Computed values

* RhCu2Al3 [P-3m1, trigonal]: DFT-PBEsol lowest ω_opt(Γ) (< 0 if imaginary) 109.7 cm^-1
* Ba2SrMgO [P4/mmm, tetragonal], neutral Ba-on-Mg antisite, supercell size: 30 atoms: MVS mean density of states in a window of roughly ±0.4 eV centred on EF 0.747 states/eV per atom
* Hf2TiSnTe8 [P2/m, monoclinic]: rev-vdW-DF2 atomic volume 30.1 Å3/atom
* (100) Pd8InAl2 surface [C2/m, monoclinic], 19.3-Å-thick slab: DFT-r2SCAN surface formation energy 1.72 J/m²
* ZrVSi2O7 [C2, monoclinic], neutral Cu interstitial defect, supercell size: 33 atoms: DFT-r2SCAN M_tot per cell 8 μB, highest spin magnetic moment among all atomic sites 2.581 μB
* RbNa5As2 [P3m1, trigonal]: M11 energy at which optical absorption first reaches 10 per micrometre 5.059 eV, reflectance (589 nm) 10.72 %, RI at 589 nm 1.973, imaginary part of the refractive index at 589 nm 0.000, RI at 193 nm 2.916, imaginary part of the refractive index at 193 nm 0.733
* Sr3Mg2Zn7 [C2/m, monoclinic]: DFT-PBEsol (remark: without LO-TO splitting) ω_max(Γ) 248 cm^-1
* Ba2Al2P2O [I4/mmm, tetragonal]: DFT-r2SCAN atomic volume 24.1 Å3/atom
* Ta2MoN3 [Pmc21, orthorhombic]: OFR2 mean density of states in a window of roughly ±0.4 eV centred on EF 0.425 states/eV per atom
* lithium hexafluoroplumbate (Li2PbF6) [P-31m, trigonal]: DFT-r2SCAN (remark: doubtful: it includes the strain energy of another functional's geometry) E_f -2.66 eV per atom
* Au3Cu13 [Amm2, orthorhombic], neutral B interstitial defect, supercell size: 32 atoms: DFT-HSE06 mean density of states in a window of roughly ±0.4 eV centred on EF 0.220 states/eV per atom
* barium holmium niobate (Ba2HoNbO6) [Fm-3m, cubic], (110) surface, 5.9-Å-thick slab: DFT-r2SCAN surface formation energy 1.31 J/m²